crystal	symmetry	theory	result	experiment
TlHg₃Cd₃GeSb₃Se₁₂	R3, rhombohedral	r2SCAN+rVV10	density 6.11 g/cm³; energy above competing phases 30 meV/atom; cohesive energy 2.70 eV/atom	-
MgHg₃Te₄	I-42m, tetragonal	r2SCAN+rVV10	density 6.86 g/cm³; energy above competing phases 13 meV/atom; cohesive energy 2.12 eV/atom	-
CuC₂N₃	Cmcm, orthorhombic	r2SCAN+rVV10	density 2.83 g/cm³; energy above competing phases 346 meV/atom; cohesive energy 5.33 eV/atom	-
CO2-III	Cmce	rev-vdW-DF2	density 1.64 g/cm³; energy above competing phases 7 meV/atom	CO2 (solid, Pa-3): density = 1.594 g/cm³ (173 K)
CdZnGe₂As₄	I-4, tetragonal	DFT (r2SCAN)	density 5.41 g/cm³; energy above competing phases 10 meV/atom; cohesive energy 2.90 eV/atom	-
PdAs₂O₆	P-31m, trigonal	DFT (r2SCAN)	density 6.15 g/cm³	-
GaHfNBr	Pmmn, orthorhombic	r2SCAN+rVV10	density 6.01 g/cm³; energy above competing phases 194 meV/atom; cohesive energy 5.26 eV/atom; states at Fermi level 0.16 per eV per atom	-
TlAs₂O₆	P-31m, trigonal	r2SCAN+rVV10	density 6.84 g/cm³; energy above competing phases 52 meV/atom; cohesive energy 4.08 eV/atom; states at Fermi level 0.23 per eV per atom	-
alpha-Be₃N₂	-	DFT (r2SCAN)	density 2.74 g/cm³; energy above competing phases -1212 meV/atom; cohesive energy 5.41 eV/atom	density = 2.71 g/cm³ (printed as specific gravity)
LiAl₂VN₄	P2/m, monoclinic	DFT (r2SCAN)	density 4.19 g/cm³; cohesive energy 5.14 eV/atom; states at Fermi level 0.111 per eV per atom	-
Ca₂VO₄	Pbam, orthorhombic	r2SCAN+U	density 3.89 g/cm³; energy above competing phases 24 meV/atom	-
MoRe₃B₄	P-6m2, hexagonal	DFT (r2SCAN)	density 13.64 g/cm³; energy above competing phases 114 meV/atom; cohesive energy 6.92 eV/atom; states at Fermi level 0.38 per eV per atom	-
BaPb₂Si₃O₉	C2/c, monoclinic	DFT (r2SCAN)	density 5.44 g/cm³; energy above competing phases 50 meV/atom; cohesive energy 5.77 eV/atom	-
CaP₂N₄	P2₁, monoclinic	DFT (r2SCAN)	density 3.27 g/cm³; energy above competing phases -164 meV/atom; cohesive energy 5.04 eV/atom	-
Sc₂VMoC₄	R-3m, rhombohedral	DFT (r2SCAN)	density 5.45 g/cm³; cohesive energy 6.64 eV/atom; states at Fermi level 0.283 per eV per atom	-
Ni₃ZnC	Pm-3m, cubic	DFT (r2SCAN)	density 8.10 g/cm³; energy above competing phases 108 meV/atom; cohesive energy 4.65 eV/atom; states at Fermi level 0.89 per eV per atom	-
Hf₃TlC₂	P6₃/mmc, hexagonal	DFT (PBEsol)	density 13.49 g/cm³; energy above competing phases -10 meV/atom; states at Fermi level 0.24 per eV per atom	-
Ca₃GeCl₃	Pm-3m, cubic	r2SCAN+rVV10	density 2.62 g/cm³; energy above competing phases 123 meV/atom; cohesive energy 4.04 eV/atom; states at Fermi level 0.51 per eV per atom	-
CaLaSe₂	R-3m, rhombohedral	DFT (r2SCAN)	density 5.14 g/cm³; cohesive energy 5.01 eV/atom; states at Fermi level 0.43 per eV per atom	-
Be₇SiN₆	R-3m, rhombohedral	DFT (r2SCAN)	density 2.86 g/cm³; energy above competing phases 45 meV/atom; cohesive energy 5.51 eV/atom	-
WTcSiP	Pmm2, orthorhombic	DFT (r2SCAN)	density 9.89 g/cm³; energy above competing phases 64 meV/atom; cohesive energy 5.99 eV/atom; states at Fermi level 0.34 per eV per atom	-
Na12MgZn12In4Ge16	I-43m	DFT (r2SCAN)	density 4.66 g/cm³; energy above competing phases 202 meV/atom; cohesive energy 2.28 eV/atom; states at Fermi level 0.33 per eV per atom	-
NaSi₃As₃	Cmc2₁, orthorhombic	r2SCAN+rVV10	density 3.34 g/cm³; cohesive energy 3.79 eV/atom	-
Cu2Ga2SeS3	C2	r2SCAN+rVV10	density 4.80 g/cm³; energy above competing phases 5 meV/atom; cohesive energy 3.95 eV/atom	-